DFT results

With DFT (r2SCAN), we obtain for Ag2 B1 Ga1 Se4 in I-4 (remark: without LO-TO splitting) an ω<sub>max</sub>(Γ) of 536 cm^-1.